{"compound": "YAgSnSe3", "space_group": "P3m1", "method": "r2SCAN+rVV10", "rigidity modulus [GPa]": 17, "elastic modulus [GPa]": 46}
{"compound": "rhombohedral MoO3", "space_group": "R3c", "method": "r2SCAN+U", "rigidity modulus [GPa]": 26, "elastic modulus [GPa]": 63}
{"compound": "orthorhombic Cu3PS4", "space_group": "Pmn2_1", "method": "r2SCAN+rVV10", "rigidity modulus [GPa]": 39, "elastic modulus [GPa]": 103}
{"compound": "orthorhombic Cs3VTe4", "space_group": "Pnma", "method": "r2SCAN+rVV10", "rigidity modulus [GPa]": 5, "elastic modulus [GPa]": 14}
{"compound": "monoclinic Cs6Ti2O7", "space_group": "P2_1/c", "method": "r2SCAN", "rigidity modulus [GPa]": 14, "elastic modulus [GPa]": 37}
{"compound": "tetragonal LaMg2TaN4", "space_group": "I-42m", "method": "r2SCAN", "rigidity modulus [GPa]": 53, "elastic modulus [GPa]": 139}
{"compound": "AgRhS2", "space_group": "R3m", "method": "r2SCAN+rVV10", "rigidity modulus [GPa]": 32, "elastic modulus [GPa]": 87}
{"compound": "ScTaO4", "space_group": "Cmmm", "method": "r2SCAN", "rigidity modulus [GPa]": 102, "elastic modulus [GPa]": 263}
{"compound": "monoclinic CaMg5Ta2O2N6", "space_group": "Pc", "method": "PBEsol", "rigidity modulus [GPa]": 83, "elastic modulus [GPa]": 209}
{"compound": "tetragonal GeS2", "space_group": "I-42d", "lab value": "GeS2 (amorphous): shear modulus 8.9 GPa, Young's modulus 20 GPa", "method": "r2SCAN+rVV10", "rigidity modulus [GPa]": 17, "elastic modulus [GPa]": 42}
{"compound": "monoclinic Pd3Se4", "space_group": "C2/m", "method": "LDA", "rigidity modulus [GPa]": 28, "elastic modulus [GPa]": 77}
{"compound": "hexagonal Mg2SnN", "space_group": "P6_3/mmc", "method": "r2SCAN", "rigidity modulus [GPa]": 28, "elastic modulus [GPa]": 74}